Simulation summary

r2SCAN run on C4H12Cl2CoN20 (P4nc), at 8 GPa (remark: without LO-TO splitting) finished: highest phonon wavenumber at q = 0 (without LO–TO splitting) = 3596 cm-1
PET-OMat-S (machine-learned potential) run on CoRhAl5 (R3m) finished: G_VRH = 53.36 GPa, Young's modulus (Voigt–Reuss–Hill average) = 138.0 GPa, c11 = 179.7 GPa, c12 = 83.40 GPa, c13 = 60.25 GPa, c33 = 238.2 GPa
r2SCAN run on Zr5MnRh4 (P4/mmm) finished: formation enthalpy = -0.66 eV atom⁻¹
MACE-MPA-0 (machine-learned potential) run on TiHfCr (Imma) finished: G_VRH = 45.10 GPa, Young's modulus (Voigt–Reuss–Hill average) = 122.0 GPa, Poisson's ratio (Hill) = 0.352, longitudinal sound speed in the polycrystalline material = 4.629 km/s, speed of sound (shear waves, polycrystal) = 2.211 km/s, θD^el = 289.6 K